Simulation summary

Compound	Case	Theory	Remark	Result
H_O-doped Zn₂SnO₄ (P₄₁₂₂) at 6.25% site fraction, 3.1×10²¹ H/cm³	ordered neutral dopants, site coordinated by 3 Zn + 1 Sn, undoped-host r2SCAN lattice, point symmetry 1, no SOC	HSE06 on r2SCAN geometries	not checked against measurements; its carriers are neither clearly free nor bound	VBM shift upon doping, with host-core alignment -0.033 eV; VBM spectral weight 80 %; H character at the top of the valence band 0.1 %; CBM shift upon doping, with host-core alignment 0.283 eV; unfolded spectral weight of the conduction band minimum 85 %; atom-projected weight of H at the conduction band edge EC 4.7 %
2H-MoSe₂ (P63/mmc) with a substitutional Cl_Se density of 5.0×10²⁰ cm⁻³ (1.56% of the Se sublattice)	bulk layered crystal, periodic neutral dopants, undoped r2SCAN+rVV10 lattice, site symmetry 3m, no SOC	r2SCAN on r2SCAN+rVV10 geometries	not checked against measurements; another form is close in energy, and other methods may prefer it	VBM shift upon doping, with host-core alignment -0.019 eV; VBM spectral weight 99 %; Cl character at the top of the valence band 0.1 %; CBM shift upon doping, with host-core alignment -0.068 eV; unfolded spectral weight of the conduction band minimum 60 %; atom-projected weight of Cl at the conduction band edge EC 2.5 %
2H-CdSe (P6₃mc) with Br substituting for 2.78% of the Se, 4.9×10²⁰ cm⁻³	ordered neutral dopants, r2SCAN+rVV10 lattice parameters of the pristine host, spin-orbit coupling neglected	LAK on r2SCAN geometries	not checked against measurements	VBM shift upon doping, with host-core alignment -0.033 eV; VBM spectral weight 94 %; Br character at the top of the valence band 0.3 %; CBM shift upon doping, with host-core alignment -0.051 eV; unfolded spectral weight of the conduction band minimum 99 %; atom-projected weight of Br at the conduction band edge EC 0.8 %
Ge (Fd-3m) with Ti on 0.781% of the Ge sites (3.4×10²⁰ cm⁻³)	periodic array of neutral dopants, at the undoped r2SCAN lattice, no spin-orbit coupling, conduction band edge taken at L	HSE06 on r2SCAN geometries	not checked against measurements	VBM shift upon doping, with host-core alignment -0.071 eV; VBM spectral weight 93 %; Ti character at the top of the valence band 3.4 %; CBM shift upon doping, with host-core alignment 0.032 eV; unfolded spectral weight of the conduction band minimum 94 %; atom-projected weight of Ti at the conduction band edge EC 0.2 %
InN (space group P6_3mc) doped with 4.5×10²⁰ cm⁻³ of Si replacing 1.39% of the In atoms	periodically repeated neutral dopants, lattice constants fixed at the undoped r2SCAN values, no SOC	r2SCAN	not checked against measurements	VBM shift upon doping, with host-core alignment -0.025 eV; VBM spectral weight 96 %; Si character at the top of the valence band 0.1 %
substitutionally Cl-doped MgZnO₂ (Pmc21, 6.25% of O sites, 2.6×10²¹ cm⁻³)	ordered alloy, periodic array of neutral dopants, site beside 2 Mg and 2 Zn, at the undoped r2SCAN lattice, site symmetry m, no spin-orbit coupling	TASK on r2SCAN geometries	not checked against measurements; another form is close in energy, and other methods may prefer it	VBM shift upon doping, with host-core alignment -0.119 eV; VBM spectral weight 87 %; Cl character at the top of the valence band 0.8 %; CBM shift upon doping, with host-core alignment -0.087 eV; unfolded spectral weight of the conduction band minimum 96 %; atom-projected weight of Cl at the conduction band edge EC 3.0 %
2H-MoS₂ (P63/mmc) with a substitutional Ti_Mo density of 7.7×10²⁰ cm⁻³ (4.17% of the Mo sublattice)	bulk layered structure, periodically repeated neutral impurities, r2SCAN+rVV10 lattice of the pure host, spin-orbit coupling not included	r2SCAN on r2SCAN+rVV10 geometries	not checked against measurements; its carriers just fill a band of the ordered array, and might be free in a random alloy	VBM shift upon doping, with host-core alignment 0.140 eV; VBM spectral weight 89 %; Ti character at the top of the valence band 4.0 %; CBM shift upon doping, with host-core alignment 0.053 eV; unfolded spectral weight of the conduction band minimum 95 %; atom-projected weight of Ti at the conduction band edge EC 0.4 %
bulk InSb (F-43m) in which 1.56% of the antimony sites are occupied by silicon (impurity density 2.3×10²⁰ cm⁻³)	ordered neutral dopants, r2SCAN+rVV10 lattice parameters of the pristine host, spin-orbit coupling neglected	TASK on r2SCAN geometries	not checked against measurements	VBM shift upon doping, with host-core alignment 0.026 eV; VBM spectral weight 99 %; Si character at the top of the valence band 0.9 %; CBM shift upon doping, with host-core alignment 0.028 eV; unfolded spectral weight of the conduction band minimum 100 %; atom-projected weight of Si at the conduction band edge EC 0.7 %
2H-MoS₂ (P63/mmc) with a substitutional Br_S density of 3.7×10²⁰ cm⁻³ (1% of the S sublattice)	bulk van der Waals crystal, ordered neutral dopants, lattice fixed at undoped-host r2SCAN+rVV10 values, m (Cs) site, without spin-orbit coupling	r2SCAN on r2SCAN+rVV10 geometries	not checked against measurements; another form is close in energy, and other methods may prefer it	VBM shift upon doping, with host-core alignment -0.007 eV; VBM spectral weight 99 %; Br character at the top of the valence band 0.1 %; VBM spin splitting (minority − majority) 0.011 eV; CBM shift upon doping, with host-core alignment -0.021 eV; unfolded spectral weight of the conduction band minimum 80 %
F_O-doped Zn₂SnO₄ (P₄₁₂₂) at 3.12% site fraction, 1.5×10²¹ F/cm³	ordered neutral dopants, site coordinated by 3 Zn + 1 Sn, undoped-host r2SCAN lattice, point symmetry 1, no SOC	HSE06 on r2SCAN geometries	not checked against measurements; another form is close in energy, and other methods may prefer it	VBM shift upon doping, with host-core alignment -0.045 eV; VBM spectral weight 92 %; F character at the top of the valence band 0.0 %; CBM shift upon doping, with host-core alignment -0.262 eV; unfolded spectral weight of the conduction band minimum 99 %; atom-projected weight of F at the conduction band edge EC 0.8 %
2H-WSe₂ (P63/mmc) with a substitutional Hf_W density of 6.7×10²⁰ cm⁻³ (4.17% of the W sublattice)	bulk layered structure, periodically repeated neutral impurities, r2SCAN+rVV10 lattice of the pure host, spin-orbit coupling not included	r2SCAN on r2SCAN+rVV10 geometries	not checked against measurements	VBM shift upon doping, with host-core alignment 0.128 eV; VBM spectral weight 86 %; Hf character at the top of the valence band 3.8 %; CBM shift upon doping, with host-core alignment 0.049 eV; unfolded spectral weight of the conduction band minimum 95 %; atom-projected weight of Hf at the conduction band edge EC 0.4 %
GaSb (F-43m) with Be on 1.56% of the Ga sites (2.7×10²⁰ cm⁻³)	periodic array of neutral dopants, at the undoped r2SCAN+rVV10 lattice, no spin-orbit coupling	r2SCAN	not checked against measurements	VBM shift upon doping, with host-core alignment 0.023 eV; VBM spectral weight 99 %; Be character at the top of the valence band 0.3 %; CBM shift upon doping, with host-core alignment 0.036 eV; unfolded spectral weight of the conduction band minimum 98 %; atom-projected weight of Be at the conduction band edge EC 0.2 %
Zn₂SnO₄ (P₄₁₂₂) with a 1.56% F fraction on the O sublattice (7.7×10²⁰ cm⁻³)	ordered neutral dopants, site coordinated by 3 Zn + 1 Sn, undoped-host r2SCAN lattice, point symmetry 1, no SOC	TASK on r2SCAN geometries	not checked against measurements; another form is close in energy, and other methods may prefer it	VBM shift upon doping, with host-core alignment -0.020 eV; VBM spectral weight 95 %; F character at the top of the valence band 0.0 %; CBM shift upon doping, with host-core alignment -0.087 eV; unfolded spectral weight of the conduction band minimum 99 %; atom-projected weight of F at the conduction band edge EC 0.5 %
2H-MoSe₂ (P63/mmc) with a substitutional P_Se density of 3.2×10²⁰ cm⁻³ (1% of the Se sublattice)	bulk layered structure, periodically repeated neutral impurities, r2SCAN+rVV10 lattice of the pure host, spin-orbit coupling not included	r2SCAN on r2SCAN+rVV10 geometries	not checked against measurements	VBM shift upon doping, with host-core alignment 0.062 eV; VBM spectral weight 91 %; P character at the top of the valence band 3.4 %; CBM shift upon doping, with host-core alignment 0.015 eV; unfolded spectral weight of the conduction band minimum 99 %; atom-projected weight of P at the conduction band edge EC 0.1 %
2H-MoS2 (P63/mmc) with Re on 4.17% of the Mo sites (7.7×10²⁰ cm⁻³)	bulk layered crystal, periodic array of neutral dopants, at the undoped r2SCAN+rVV10 lattice, no spin-orbit coupling	HSE06 on r2SCAN+rVV10 geometries	not checked against measurements	VBM shift upon doping, with host-core alignment -0.045 eV; VBM spectral weight 99 %; Re character at the top of the valence band 2.5 %; CBM shift upon doping, with host-core alignment -0.043 eV; unfolded spectral weight of the conduction band minimum 97 %; atom-projected weight of Re at the conduction band edge EC 6.7 %
Zn2SnO4 (P4122) with Sb on 12.5% of the Zn sites (3.1×10²¹ cm⁻³)	periodic array of neutral dopants, site beside 4 O, at the undoped r2SCAN lattice, site symmetry 2, no spin-orbit coupling	TASK on r2SCAN geometries	not checked against measurements	VBM shift upon doping, with host-core alignment -0.077 eV; VBM spectral weight 87 %; Sb character at the top of the valence band 0.5 %; CBM shift upon doping, with host-core alignment 0.505 eV; unfolded spectral weight of the conduction band minimum 58 %; atom-projected weight of Sb at the conduction band edge EC 10 %
2H-WSe2 (P63/mmc) with Si on 2.08% of the Se sites (6.7×10²⁰ cm⁻³)	bulk layered crystal, periodic array of neutral dopants, at the undoped r2SCAN+rVV10 lattice, no spin-orbit coupling	LAK on r2SCAN+rVV10 geometries	not checked against measurements	VBM shift upon doping, with host-core alignment -0.074 eV; VBM spectral weight 86 %; Si character at the top of the valence band 1.9 %; CBM shift upon doping, with host-core alignment 0.016 eV; unfolded spectral weight of the conduction band minimum 96 %; atom-projected weight of Si at the conduction band edge EC 0.1 %
bulk AlP (F-43m) in which 3.12% of the phosphorus sites are occupied by carbon (impurity density 7.6×10²⁰ cm⁻³)	periodically repeated neutral dopants, lattice constants fixed at the undoped r2SCAN values, no SOC	r2SCAN	not checked against measurements	VBM shift upon doping, with host-core alignment 0.076 eV; VBM spectral weight 99 %; C character at the top of the valence band 2.3 %; CBM shift upon doping, with host-core alignment 0.065 eV; unfolded spectral weight of the conduction band minimum 99 %; atom-projected weight of C at the conduction band edge EC 0.8 %
wurtzite CdS (P63mc) with Al on 6.25% of the Cd sites (1.2×10²¹ cm⁻³)	periodic array of neutral dopants, at the undoped r2SCAN+rVV10 lattice, no spin-orbit coupling	r2SCAN	not checked against measurements	VBM shift upon doping, with host-core alignment -0.062 eV; VBM spectral weight 80 %; Al character at the top of the valence band 0.1 %; CBM shift upon doping, with host-core alignment -0.147 eV; unfolded spectral weight of the conduction band minimum 97 %; atom-projected weight of Al at the conduction band edge EC 3.3 %
heavily germanium-doped BP (F-43m, 1.3×10²¹ dopant atoms/cm³ on 3.12% of the boron sites)	periodically repeated neutral dopants, lattice constants fixed at the undoped r2SCAN values, no SOC	HSE06 on r2SCAN geometries	not checked against measurements	VBM shift upon doping, with host-core alignment -0.025 eV; VBM spectral weight 98 %; Ge character at the top of the valence band 2.0 %; CBM shift upon doping, with host-core alignment -0.147 eV; unfolded spectral weight of the conduction band minimum 97 %; atom-projected weight of Ge at the conduction band edge EC 4.8 %
α-Ga₂O₃ in space group R-3c with Sn on 1.56% of its Ga sites, N(Sn) = 6.5×10²⁰ cm⁻³	periodically repeated neutral dopants, lattice constants fixed at the undoped r2SCAN values, no SOC	TASK on r2SCAN geometries	not checked against measurements	VBM shift upon doping, with host-core alignment -0.026 eV; VBM spectral weight 98 %; Sn character at the top of the valence band 0.1 %; CBM shift upon doping, with host-core alignment -0.092 eV; unfolded spectral weight of the conduction band minimum 98 %; atom-projected weight of Sn at the conduction band edge EC 2.7 %
P-4m2 phase of InAlP₂ with beryllium substituted for 6.25% of its aluminum atoms (6.8×10²⁰ dopants per cm³)	non-SOC calculation, ordered alloy host at its undoped r2SCAN lattice constants, periodic neutral impurity array	LAK on r2SCAN geometries	not checked against measurements	VBM shift upon doping, with host-core alignment 0.082 eV; VBM spectral weight 99 %; Be character at the top of the valence band 0.5 %; CBM shift upon doping, with host-core alignment 0.067 eV; unfolded spectral weight of the conduction band minimum 100 %; atom-projected weight of Be at the conduction band edge EC 0.5 %
W_Sn-doped Zn₂SnO₄ (P₄₁₂₂) at 12.5% site fraction, 1.5×10²¹ W/cm³	periodically repeated neutral dopants, lattice constants fixed at the undoped r2SCAN values, no SOC	HSE06 on r2SCAN geometries	not checked against measurements	VBM shift upon doping, with host-core alignment -0.003 eV; VBM spectral weight 98 %; W character at the top of the valence band 0.2 %; VBM spin splitting (minority − majority) 0.016 eV; CBM shift upon doping, with host-core alignment 0.144 eV; unfolded spectral weight of the conduction band minimum 92 %
substitutionally W-doped MgZnO₂ (Pmc21, 6.25% of Zn sites, 1.3×10²¹ cm⁻³)	ordered alloy, periodic array of neutral dopants, at the undoped r2SCAN lattice, site symmetry 1, no spin-orbit coupling	HSE06 on r2SCAN geometries	not checked against measurements; another form is close in energy, and other methods may prefer it	VBM shift upon doping, with host-core alignment -0.066 eV; VBM spectral weight 83 %; W character at the top of the valence band 0.1 %; VBM spin splitting (minority − majority) 0.004 eV